First-principles data

HSE06 run on Ba2Sn3S8 (C2/m), neutral S vacancy (site 1 of 3), 26-atom cell finished: average outward displacement of the defect's nearest neighbors = 0.132 angstrom, largest atomic shift in the host crystal = 0.426 angstrom
rMS-RPBEl run on Ta2Hf2S3Se5 (Pm, monoclinic) (remark: doubtful: it includes the strain energy of another functional's geometry) finished: ΔEf = -1.0 eV/atom
SevenNet-0 (machine-learned potential) run on Ni20Fe3B6 (Fm-3m, cubic), neutral V_{Ni} center (3-fold site), 29 atoms per supercell, pure elements as reference finished: formation energy E_f = 1.0 eV
r²SCAN run on Rh2BaGeP (I4mm, tetragonal) finished: ΔEf = -1.0 eV/atom
r²SCAN run on NbTiZr2N4 (P4mm, tetragonal), (110) surface, 8.9 Å thin film finished: work function = 2.4 eV
r²SCAN+D4 run on MgCd3SeTe3 (P3m1) finished: electron effective mass = 0.14 m_e
PBEsol run on CdMgSSe (P4/mmm, tetragonal) finished: electronic density of states near the Fermi level (within about 0.2 eV) = 0.091 states/eV per atom, polycrystalline shear modulus in the Voigt-Reuss-Hill approximation = 39.77 GPa, modulus of elasticity (Hill average) = 101.3 GPa, elastic tensor component C11 = 128.4 GPa, elastic tensor component C12 = 54.32 GPa, elastic tensor component C13 = 44.44 GPa
optPBE-vdW run on BaPdSeS (P21/m) finished: volume = 28 Å3/atom